{"compound": "α-cristobalite SiO2(101) with 4.9 Q³ silanols/nm²", "system": "C atom (in C12H15HfS; bonded to H, 2 C and Hf; one of 8 alike) of the adsorbed product of the step O-Hf(MeCp)2(OMe)* + H2S → O-Hf(MeCp)2(SH)* + MeOH (earlier: Hf(MeCp)2Me(OMe) binds at O-H and loses Me as CH4), coverage 0.61 per nm²", "method": "r²SCAN+rVV10", "remark": "the product may have lower forms", "internuclear distance of the carbon-hydrogen bond [Å]": 1.08, "shortest C–C bond [Å]": 1.41, "length of the longest carbon–carbon bond [Å]": 1.42, "internuclear distance of the carbon-hafnium bond [Å]": 2.46, "height above the topmost non-hydrogen atom of the adsorbate-free surface [Å]": 1.6}